First-principles data

According to r²SCAN+rVV10, the band of the bend of OH bonded to Si (mixed with the motion of the slab's own bonds; 4 modes per cell) on Si(100)-(2×1) with coadsorbed OH and H (one pair per dimer, all OH along one edge of the dimer row) (1.2 nm² cell) has a share of the assigned vibration in the band of 76 %.

According to r²SCAN+rVV10, the band of the bend of OH bonded to Si (mixed with the Si-O stretch of OH bonded to Si; motion of the slab's own bonds; the higher in wavenumber of 2 such; one mode per cell) at the reacting site after the step O-HfCl3* + H2O → O-HfCl2(OH)* + HCl (earlier: HfCl4 binds at O-H and loses Cl as HCl) on α-cristobalite SiO2(101) slab bearing 4.9 single silanols (≡Si-OH) per square nanometer of surface (1.6 nm² cell) (remark: the product may have lower forms) has a share of the assigned vibration in the band of 33 %.